{"compound": "orthorhombic AgRhMg3", "space_group": "Cmcm, #63", "method": "r²SCAN", "computed bandgap [eV]": 0.0}
{"compound": "monoclinic W3Ca2O8", "space_group": "Cm, #8", "method": "r2SCAN+U", "C44 [GPa]": 74.1, "C55 [GPa]": 64.6, "C66 [GPa]": 30.4, "C15 [GPa]": 11.3, "C25 [GPa]": -9.3, "C35 [GPa]": -29.5}
{"compound": "monoclinic WLiP2O7", "space_group": "P21, #4", "method": "r2SCAN+U", "local magnetic moment on W [μB]": 1.52}
{"compound": "Pd3Cu", "space_group": "I4/mmm", "method": "r²SCAN", "volume scaling exponent of the magnetic moment": 1.53, "incompressibility K [GPa]": 178}
{"compound": "NbPd2Pt", "space_group": "I4/mmm", "method": "r²SCAN", "real part of the relative permittivity at 633 nm": 16, "dielectric loss factor ε″ at 633 nm wavelength": 29}
{"compound": "rhombohedral CeTlSe2", "space_group": "R-3m, #166", "method": "r2SCAN+rVV10", "B/G ratio": 1.90, "longitudinal sound velocity [km/s]": 3.24, "sound velocity v_T (shear mode) [km/s]": 1.80, "average acoustic velocity [km/s]": 2.01, "θ_Debye [K]": 190, "κ_ph,min [W/mK]": 0.39}
{"compound": "monoclinic V2P5O16", "space_group": "P2/c, #13", "method": "r2SCAN+U", "K_0 [GPa]": 44}
{"compound": "tetragonal Nb2NdPrO8", "space_group": "I-4, #82", "method": "r²SCAN", "valence-band separation E_v1 − E_v2 [eV]": 0.00}
{"compound": "orthorhombic NbZr14Sc", "space_group": "Amm2, #38", "method": "r²SCAN", "Sc 3d electron count per atom (filled states)": 1.8, "E_F-referenced center of mass of the occupied Sc 3d partial DOS [eV]": -1.19, "Zr 4d electron count per atom (filled states)": 3.1, "E_F-referenced center of mass of the occupied Zr 4d partial DOS [eV]": -1.39, "Nb 4d electron count per atom (filled states)": 4.4, "E_F-referenced center of mass of the occupied Nb 4d partial DOS [eV]": -1.51}
{"compound": "LaAu2ZnAl2", "space_group": "P-3m1", "method": "r²SCAN", "volume [Å³ per atom]": 20}
{"compound": "Mg2PdPt3Si4", "space_group": "P-4m2", "method": "r²SCAN", "enthalpy of formation [eV atom⁻¹]": -0.6}
{"compound": "monoclinic Cu3Pd4Hf2", "space_group": "C2/m, #12", "method": "r²SCAN", "mean Hf Bader volume [Å3]": 12.6, "mean Pd Bader volume [Å3]": 17.5, "mean Cu Bader volume [Å3]": 13.0}
{"compound": "σ-Ni2P2O7", "method": "r2SCAN+U shifted to the HSE06 gap", "direct absorption edge (α = 1 μm⁻¹) [eV]": 5.57, "computed absorption threshold measured from the band-gap energy [eV]": 0.13, "direct absorption edge (α = 10 μm⁻¹) [eV]": 5.80, "direct contribution to the absorption coefficient at 589 nm [per μm]": 0.00, "limiting efficiency of a 0.5-micrometre-thick solar cell based on the direct absorption spectrum [%]": 0.0}
{"compound": "tetragonal Ga2Ir2Sc", "space_group": "P4/mbm, #127", "method": "r²SCAN", "volume-normalized absorption cross section of a small nanosphere in water (400–700 nm) [μm²/μm³]": 17, "volume-normalized absorption cross section of a small nanosphere in water (700–1350 nm) [μm²/μm³]": 6.6}
{"compound": "triclinic C26H29HgNO3", "space_group": "P1, #1", "method": "r2SCAN+rVV10", "rate of change of the band gap with pressure [meV/GPa]": -69.9, "computed volume deformation potential of the band gap a_V [eV]": 0.74, "computed change in the smallest direct energy gap per unit volumetric strain [eV]": 0.45, "incompressibility K [GPa]": 10.6}
{"compound": "orthorhombic AuTeO4", "space_group": "Cmmm, #65", "method": "r2SCAN+rVV10", "volume-normalized absorption cross section of a small nanosphere in water (400–700 nm) [μm²/μm³]": 11, "volume-normalized absorption cross section of a small nanosphere in water (700–1350 nm) [μm²/μm³]": 9.3}
{"compound": "marcasite-type OsP2", "method": "r²SCAN", "electron effective mass along the a axis [m_0]": 0.52, "electron effective mass m_e* along the c direction [m_0]": 0.95, "m_e*[010] [m_0]": 0.96}
{"compound": "PbZr3O4F6", "space_group": "Fm-3m", "method": "r²SCAN", "O 2p electron count per atom (filled states)": 4.9, "mean energy of the filled oxygen 2p states measured from the valence band edge [eV]": -3.04, "F 2p electron count per atom (filled states)": 5.6, "mean energy of the filled fluorine 2p states measured from the valence band edge [eV]": -4.57}
{"compound": "Ni2PdSe2", "space_group": "I4/mmm", "method": "r²SCAN", "mean Ni Bader volume [Å3]": 11.1, "mean Pd Bader volume [Å3]": 17.2, "mean Se Bader volume [Å3]": 19.5}
{"compound": "Ba2AgIn2", "space_group": "C2/m", "method": "r²SCAN", "D(E_F) [per eV per atom]": 0.78}
{"compound": "SrPrCuTe3", "space_group": "Cmcm", "method": "r2SCAN+rVV10", "effective mass of electrons [m_0]": 0.56}
{"compound": "monoclinic Cd4SiSe6", "space_group": "Cc, #9", "method": "r2SCAN+rVV10", "electric field gradient (EFG) V_zz at silicon nuclei [×10²¹ V/m²]": -0.71, "electric field gradient asymmetry η at the silicon nucleus": 0.67}
{"compound": "rhombohedral SnEr3Li3S8", "space_group": "R-3m, #166", "method": "r²SCAN", "volume [Å³ per atom]": 21}
{"compound": "monoclinic Rh2PbLi2O6", "space_group": "C2/m, #12", "method": "r²SCAN", "Bader partial charge averaged over Li sites [e]": 0.91, "Bader partial charge averaged over Pb sites [e]": 1.93, "Bader partial charge averaged over Rh sites [e]": 1.32, "Bader partial charge averaged over O sites [e]": -1.07}